Calculated properties

Within HSE06 ΔSCF, a Si atom (bonded to 1 H at 1.46 Å, 1 O at 1.64 Å and 2 Si at 2.33 to 2.35 Å; 0.7 Å into the Si from the interface) in a stack of structural model 3 of SiO2 on (001)-oriented Si (remark: atoms' shifts narrowly missed their lab check; one small model of the interface; the frozen core made Si's shifts 12% too large in test molecules) is found to have a core-level Si 2p binding-energy shift (relative to the mean line inside the Si) of 0.94 eV.
A defect pair of nitrogen at a substitutional site and boron at a substitutional site (NSi–BSi) in diamond cubic silicon (charge 0, atom: Si with 1 N at 1.84 Å and 3 Si at 2.37 to 2.43 Å, 1.8 Å from the defect) was studied in r2SCAN ΔSCF (remark: such values missed their lab check; one k-point can split like atoms by about 0.3 eV; the frozen core may make Si's shifts 10 to 20% too large), where its core-level Si 2p binding-energy shift (relative to the perfect crystal) equals 0.96 eV, its initial-state part of the Si 2p shift (relative to the perfect crystal) equals 0.88 eV and its final-state (screening) part of the Si 2p shift (relative to the perfect crystal) equals 0.08 eV.
Within PBEsol ΔSCF on HSE06 geometries, a Si atom (bonded to 1 N at 1.89 Å and 2 C at 2.05 to 2.08 Å; 0.0 Å from the defect's centre; 0.4 Å into the 4H-SiC from the interface) at a Si dangling bond (backed by two C and one N) (charge -1; 0.4 Å into the 4H-SiC from the interface) in a stack of SiO2 (nitrided) on SiC (4H polytype, (11-20) plane) (remark: atoms' shifts narrowly missed their lab check; one small model of the interface; the frozen core made Si's shifts 12% too large in test molecules) is found to have a core-level Si 2p binding-energy shift (relative to the same atom without the defect) of -1.83 eV, an initial-state part of the Si 2p shift (relative to the same atom without the defect) of -1.59 eV and a final-state (screening) part of the Si 2p shift (relative to the same atom without the defect) of -0.24 eV.